{"compound": "Y₅Ga₂Sn", "space_group": "I4/mcm, No. 140", "method": "r²SCAN", "V_zz(Ga) [×10²¹ V/m²]": 5.55, "EFG asymmetry parameter η at the Ga site": 0.65, "magnitude of C_Q(Ga) [MHz]": 22.9, "highest pure quadrupole resonance frequency of gallium [MHz]": 12.3, "V_zz(Sn) [×10²¹ V/m²]": 1.98, "EFG asymmetry parameter η at the Sn site": 0.00}